crystal & symmetry & theory & magnetisation [T] & spin polarisation at Fermi level [%] \\
\hline
CaCu$_{3}$Mn$_{3}$RuO$_{12}$ & R-3 & r²SCAN+U & 0.58 & -14 \\